Computed values

crystal & system & functional & result \\
\hline
transition state in the aqueous cleavage of the Ge-H bond of GeH(GeH3)2-H (a cluster model of germanium) by F⁻ & 2 further explicit waters, etchant at 1 mol/L, direct path with no adduct; at this point: Ge-F forms, Ge-H breaks and H transfer & B3LYP-D4/C-PCM & r(Ge–H_leaving) 2.175 angstrom; magnitude of the unstable-mode frequency 485 cm^-1; length of the forming Ge–F bond 1.889 angstrom; angle between the forming bond and the leaving-group bond 175 deg \\
gaseous GeH2(SMe2)⁺ & doublet, cation of: (dimethyl sulfide)dihydridogermanium & ωB97X-D3(BJ) & central atom–ligand distance d(Ge–H) 1.533 angstrom; Ge–S interatomic distance 2.307 angstrom; θ(H–Ge–H) 117 deg; H–Ge–S valence angle 102 deg \\
second transition state in the aqueous oxidation of the Ge-H bond of Ge(SiH3)F2-H (a cluster model of SiGe) by H2O2 & 3 further explicit waters, etchant at 1 mol/L, multistep oxidation; at this point: H-O forms, Ge-H breaks and O-O breaks & B3LYP-D4/C-PCM & r(Ge–H_leaving) 1.625 angstrom; magnitude of the unstable-mode frequency 753 cm^-1 \\
aqueous Ge(GeH3)(OH)2-H & before any attack on the bond shown by the dash & B3LYP-D4/C-PCM & r(Ge–H_leaving) 1.534 angstrom \\
intermediate in the aqueous oxidation of the Ge-H bond of Ge(SiH3)2F-H (a cluster model of SiGe) by peracetic acid & 3 further explicit waters, etchant at 1 mol/L, multistep oxidation; at this point: adduct & B3LYP-D4/C-PCM & r(Ge–H_leaving) 1.539 angstrom; Ge–O bond distance (new bond) 2.448 angstrom; angle between the newly formed bond and the leaving-group bond 81 deg \\
gaseous GeH(OH)2⁻ & singlet, anion of: hydridodihydroxogermanium & ωB97X-D3(BJ) & central atom–ligand distance d(Ge–H) 1.630 angstrom; shortest central atom–ligand distance d(Ge–O) 1.884 angstrom; maximum Ge–O distance (central atom to ligand) 1.898 angstrom; H-Ge-O bond angle (min.) 92 deg; largest H–Ge–O bond angle 96 deg; θ(O–Ge–O) 98 deg \\
gaseous GeHMe3⁺ & doublet, cation of: trimethylgermane & ωB97X-D3(BJ) & central atom–ligand distance d(Ge–H) 1.531 angstrom; shortest central atom–ligand distance d(Ge–C) 1.916 angstrom; maximum Ge–C distance (central atom to ligand) 2.335 angstrom; narrowest C–Ge–C angle 99 deg; widest C–Ge–C angle 120 deg; C-Ge-H bond angle (min.) 94 deg \\
the intermediate in the aqueous cleavage of the Ge-H bond of Ge(GeH3)2(OH)-H (a cluster model of germanium) by HF2⁻ & 3 further explicit waters, etchant at 1 mol/L, associative path; at this point: adduct & B3LYP-D4/C-PCM & r(Ge–H_leaving) 1.536 angstrom; Ge–F bond distance (new bond) 2.233 angstrom; angle between the newly formed bond and the leaving-group bond 83 deg \\
transition state in the aqueous oxidation of the Ge-H bond of GeH(GeH3)2-H (a cluster model of germanium) by H2O2 with HF & 3 further explicit waters, etchant at 1 mol/L, its parts already together, one-step oxidation; at this point: Ge-O forms, H-O forms, Ge-H breaks, O-O breaks and H transfer & B3LYP-D4/C-PCM & r(Ge–H_leaving) 1.645 angstrom; magnitude of the unstable-mode frequency 968 cm^-1; length of the forming Ge–O bond 2.984 angstrom; angle between the forming bond and the leaving-group bond 10 deg \\
transition state in the aqueous oxidation of the Ge-H bond of GeH(GeH3)(OH)-H (a cluster model of germanium) by H2O2 & 3 further explicit waters, etchant at 1 mol/L, one-step oxidation; at this point: Ge-O forms, H-O forms, Ge-H breaks, O-O breaks and 4 H transfers & B3LYP-D4/C-PCM & r(Ge–H_leaving) 1.668 angstrom; magnitude of the unstable-mode frequency 904 cm^-1; length of the forming Ge–O bond 2.922 angstrom; angle between the forming bond and the leaving-group bond 13 deg \\
first intermediate in the aqueous cleavage of the Ge-H bond of Ge(GeH3)2(OH)-H (a cluster model of germanium) by OH⁻ & 3 further explicit waters, etchant at 1 mol/L, associative path; at this point: adduct & B3LYP-D4/C-PCM & r(Ge–H_leaving) 1.540 angstrom \\
second intermediate in the aqueous cleavage of the Ge-H bond of GeH(SiH3)(OH)-H (a cluster model of SiGe) by OH⁻ & 3 further explicit waters, etchant at 1 mol/L, associative path; at this point: with the bond broken and a new group on the center & B3LYP-D4/C-PCM & r(Ge–H_leaving) 3.472 angstrom \\